Simulation summary

| crystal | space group | method | result | measured |
|---|---|---|---|---|
| Ra<sub>2</sub>OSe | Pmmn, #59 | HSE06 hybrid DFT | theoretical band gap 2.91 eV | - |
| La2Ni3Pb2 | R-3m | r2SCAN meta-GGA | density 9.27 g cm⁻³; signed distance to the hull of all other phases (positive above) 143 meV per atom; cohesive energy E<sub>c</sub> 4.26 eV per atom; DOS at E<sub>F</sub> 0.56 per eV per atom | - |
| Li3Ni4PtGa2 | R-3m | r2SCAN meta-GGA | theoretical band gap 0.00 eV | - |
| NiMn<sub>2</sub>F<sub>6</sub> | P-31m, #162 | r²SCAN+U | density 4.32 g cm⁻³; signed distance to the hull of all other phases (positive above) 50 meV per atom | - |
| Sm<sub>3</sub>Tl<sub>5</sub> | Cmcm, #63 | DFT (PBE) | formation energy -0.35 eV per atom | - |
| CsCaBi | P6<sub>3</sub>/mmc, #194 | r²SCAN+rVV10 | net magnetization 0.00 μB/atom | - |
| Mg2TiO4 | P4122 | HSE06 hybrid DFT | theoretical band gap 5.31 eV | - |
| CsYHgSe<sub>3</sub> | Cmcm, #63 | HSE06 hybrid DFT | theoretical minimum direct band gap 2.36 eV | band gap 2.54 eV (orthorhombic, single crystal, (001) face, measured on (001) crystal face) |
| UON | P4<sub>2</sub>/mmc, #131 | r2SCAN meta-GGA | lowest optical phonon frequency ω<sub>opt</sub>(Γ) -144 cm-1; maximum zone-center phonon frequency without the nonanalytic correction 525 cm-1 | - |
| orthorhombic LuVB4 | Cmmm, #65 | DFT (PBE) | average volume per atom 9.6 A^3/atom | - |
| LiVF3 | R32 | r2SCAN meta-GGA | average volume per atom 10.6 A^3/atom | - |
| KPtO<sub>2</sub> | Cmcm, #63 | r2SCAN meta-GGA | net magnetization 0.00 μB/atom | - |
| CsHBrCl | Ima2 | r²SCAN+rVV10 | formation energy -1.36 eV per atom | - |
| LiBiSe<sub>2</sub> | R-3m, #166 | HSE06 hybrid DFT | theoretical minimum direct band gap 1.54 eV | - |
| KAlS<sub>2</sub> | C2/c, #15 | HSEsol | formation energy -1.46 eV per atom | - |
| LaTaO4 | Cmc21 | DFT (PBEsol) | net magnetization 0.00 μB/atom | - |
| LuAgSi | P-62m, #189 | r2SCAN meta-GGA | density 9.12 g cm⁻³; signed distance to the hull of all other phases (positive above) -24 meV per atom; cohesive energy E<sub>c</sub> 4.55 eV per atom; DOS at E<sub>F</sub> 0.13 per eV per atom | - |
| Ge<sub>2</sub>As<sub>4</sub>Te<sub>3</sub> | P-3m1, #164 | r²SCAN+rVV10 | average volume per atom 26.2 A^3/atom | - |
| Li<sub>3</sub>CuS<sub>2</sub> | I-42d, #122 | HSE06 hybrid DFT | formation energy -1.17 eV per atom | - |
| NbCoGeH | P4/nmm, #129 | r2SCAN meta-GGA | bulk elastic modulus 196 GPa | - |
| KPtTl | P6<sub>3</sub>/mmc, #194 | DFT (PBE) | density 7.73 g cm⁻³; cohesive energy E<sub>c</sub> 2.90 eV per atom; DOS at E<sub>F</sub> 0.40 per eV per atom | - |
| KCr<sub>2</sub>F<sub>7</sub> | Imma, #74 | r²SCAN+U | largest site-resolved magnetic moment 2.41 μ_B; volume magnetization μ<sub>0M</sub> 0.00 T; energy of the lowest non-ferromagnetic order relative to the ferromagnetic state -6 meV per magnetic atom | - |
| Na<sub>2</sub>ThS<sub>3</sub> | R-3, #148 | HSEsol | formation energy -1.76 eV per atom | - |
| K<sub>2</sub>GeTeO<sub>6</sub> | R3, #146 | r2SCAN meta-GGA | average volume per atom 14.2 A^3/atom | - |
| Au<sub>2</sub>As<sub>2</sub>O<sub>7</sub> | Imm2, #44 | HSE06 hybrid DFT | theoretical minimum direct band gap 2.26 eV | - |
| NaSr<sub>4</sub>N<sub>2</sub>I<sub>3</sub> | P-6m2, #187 | r2SCAN meta-GGA | average volume per atom 28.1 A^3/atom | - |
| EuBr<sub>3</sub> | Cmcm, #63 | r2SCAN meta-GGA | formation energy -1.83 eV per atom | formation enthalpy -779 kJ/mol (298 K) |
| Ba2Mg14Ru3 | R-3m | r2SCAN meta-GGA | density 3.52 g cm⁻³; signed distance to the hull of all other phases (positive above) 69 meV per atom; cohesive energy E<sub>c</sub> 2.50 eV per atom; DOS at E<sub>F</sub> 0.44 per eV per atom | - |
| Ca<sub>3</sub>Ni<sub>4</sub>Si<sub>8</sub> | I4/mmm, #139 | DFT (PBE) | net magnetization 0.00 μB/atom | - |
| Cs<sub>2</sub>PdBr<sub>2</sub>Cl<sub>3</sub> | I4/mmm, #139 | HSEsol | formation energy -1.36 eV per atom | - |
| LiBH<sub>4</sub> | Cmc2<sub>1</sub>, #36 | DFT (PBE) | theoretical band gap 6.65 eV | - |
| Li<sub>3</sub>RhSi | R3m, #160 | r²SCAN+rVV10 | average volume per atom 13.3 A^3/atom | - |